DFT results

With an optimally tuned hybrid (PBE-based), we obtain for BeCuInS3 (space group Cc) a tuned share of exact exchange at short range of 25.5 % and a spread of the Wannier function that it's tuned on of 4.66 Å².
Calculations on ordered CaSe0.25S0.75 (space group I-43m) with an optimally tuned hybrid (PBE-based) yield a tuned share of exact exchange at short range of 35.7 % and a spread of the Wannier function that it's tuned on of 2.11 Å².
With an optimally tuned hybrid (PBE-based), we obtain for Hf5K4O12 (space group P-3m1) a tuned share of exact exchange at short range of 28.1 % and a spread of the Wannier function that it's tuned on of 1.17 Å².
Calculations on As4F2Hf2O13 (space group C2) with an optimally tuned hybrid (PBE-based) yield a tuned share of exact exchange at short range of 31.9 % and a spread of the Wannier function that it's tuned on of 1.75 Å².
Calculations on RbAgO2 (space group Cmcm) with an optimally tuned hybrid (PBE-based) yield a tuned share of exact exchange at short range of 17.7 % and a spread of the Wannier function that it's tuned on of 1.04 Å².
Calculations on RbLiMoO4 (space group P213) with an optimally tuned hybrid (PBE-based) yield a tuned share of exact exchange at short range of 28.7 % and a spread of the Wannier function that it's tuned on of 2.93 Å².
With an optimally tuned hybrid (PBE-based), we obtain for anti-K2NiF4-type As2Ba4O a tuned share of exact exchange at short range of 26.9 % and a spread of the Wannier function that it's tuned on of 4.26 Å².
Calculations on AuCl6CuK2 (space group P21/c) with an optimally tuned hybrid (PBE-based) yield a tuned share of exact exchange at short range of 29.7 % and a spread of the Wannier function that it's tuned on of 2.65 Å².